Simulation summary

Compound & Space group & Functional & Result \\
\hline
LaFe2Al2B & P4/mmm, No. 123 & r2SCAN meta-GGA & Vzz at the La nucleus -10.0 ×10²¹ V/m²; asymmetry parameter of the electric field gradient at La 0.13; magnitude of e²qQ/h at the La site 49.8 MHz; highest nuclear quadrupole resonance frequency of lanthanum 10.7 MHz; Vzz at the Fe nucleus -3.83 ×10²¹ V/m²; asymmetry parameter of the electric field gradient at Fe 0.39 \\
C21H14BrClN2 & P-1, No. 2 & r2SCAN+rVV10 & Vzz at the Br nucleus 73.8 ×10²¹ V/m²; asymmetry parameter of the electric field gradient at Br 0.10; magnitude of e²qQ/h at the Br site 551 MHz; highest nuclear quadrupole resonance frequency of bromine 276 MHz; Vzz at the Cl nucleus 34.6 ×10²¹ V/m²; asymmetry parameter of the electric field gradient at Cl 0.12 \\